Calculated properties

[r2SCAN+rVV10] Rb2PtGe2 (P-1), (001) surface: specific surface energy = 0.4 J/m2